Computed values

At the hybrid DFT (HSE06) level, the point defect Ga_Li^× (site 1 of 2) in Cs2Li3GaO4 (Ibam) (supercell size: 40 atoms) shows a computed widest DOS gap near the Fermi level E_F of 2.989 eV and a computed electronic gap between occupied and empty levels of 2.989 eV.
According to DFT (r2SCAN), the point defect Na_Mg in MgVO3 (Cmcm) (sublattice concentration 1/6) has a computed widest DOS gap near the Fermi level E_F of 2.014 eV and a computed electronic gap between occupied and empty levels of 0.000 eV.
At the hybrid DFT (HSE06) level, Zn2TiO4 (Imma) shows a computed widest DOS gap near the Fermi level E_F of 3.128 eV and a computed electronic gap between occupied and empty levels of 3.128 eV. Measurements on Zn2TiO4 (cubic inverse spinel, Fd-3m) find an optical gap of 3.56 eV (direct Tauc plot, phase assigned within multiphase powder, diffuse reflectance Tauc plot).
At the DFT (r2SCAN) level, the point defect Se_I in MgH4O2I2 (C2/m) (sublattice concentration 1/6) shows a computed widest DOS gap near the Fermi level E_F of 3.285 eV and a computed electronic gap between occupied and empty levels of 0.804 eV.
According to r2SCAN+D3(BJ), the point defect V_Ga^× (site 2 of 6) in Ga6Te3Se2S (Cm) (supercell size: 36 atoms) has a computed widest DOS gap near the Fermi level E_F of 0.718 eV and a computed electronic gap between occupied and empty levels of 0.000 eV.
According to DFT (PBEsol), NiPtF6 (R-3) (remark: doubtful) has a computed widest DOS gap near the Fermi level E_F of 0.942 eV and a computed electronic gap between occupied and empty levels of 0.942 eV.
According to GW (G₀W₀@r2SCAN), the point defect N_O (site 8 of 8) in Ta3NbO10 (Cm) (5% N-doped) has a computed widest DOS gap near the Fermi level E_F of 2.433 eV and a computed electronic gap between occupied and empty levels of 2.433 eV.
At the DFT (r2SCAN) level, the point defect Zr_V in HfV2O7 (Pa-3) (sublattice concentration 1/8) shows a computed widest DOS gap near the Fermi level E_F of 2.823 eV and a computed electronic gap between occupied and empty levels of 0.000 eV.
According to hybrid DFT (HSE06), the point defect Ge_Sb (site 6 of 8) in In3AlSb4 (Cm) (sublattice concentration 1/16) has a computed widest DOS gap near the Fermi level E_F of 0.591 eV and a computed electronic gap between occupied and empty levels of 0.000 eV.
At the hybrid DFT (HSE06) level, the point defect Ge_Al in Ga2AlAsSb2 (Cm) (sublattice concentration 1/6) shows a computed widest DOS gap near the Fermi level E_F of 0.707 eV and a computed electronic gap between occupied and empty levels of 0.000 eV.
At the hybrid DFT (HSE06) level, the point defect Co_B in c-BN (3.7% Co-doped) (remark: doubtful) shows a computed widest DOS gap near the Fermi level E_F of 2.171 eV. Experiment gives undoped BN (cubic, F-43m) a band gap of 6.5 eV.
According to hybrid DFT (HSE06), InSb (P3m1) has a computed widest DOS gap near the Fermi level E_F of 0.436 eV and a computed electronic gap between occupied and empty levels of 0.436 eV. As measured, InSb (ZnS type, F-43m) has a band gap of 0.17 eV (298 K).
At the HSE06+D3(BJ) level, the point defect Si_In (site 3 of 3) in In3GaSe4 (P-1) (sublattice concentration 1/12) shows a computed widest DOS gap near the Fermi level E_F of 0.679 eV and a computed electronic gap between occupied and empty levels of 0.000 eV.
According to MS-B86bl, Sr4SnO6 (R-3c) has a computed widest DOS gap near the Fermi level E_F of 3.611 eV and a computed electronic gap between occupied and empty levels of 3.611 eV.
At the hybrid DFT (HSE06) level, AgBC4N4 (P-43m) shows a computed widest DOS gap near the Fermi level E_F of 5.821 eV and a computed electronic gap between occupied and empty levels of 5.821 eV.
At the r2SCAN+D3(BJ) level, Ge substituting for Bi in HBiSe2O6 (Cmc21) (1 in 4) shows a computed widest DOS gap near the Fermi level E_F of 1.216 eV and a computed electronic gap between occupied and empty levels of 0.427 eV.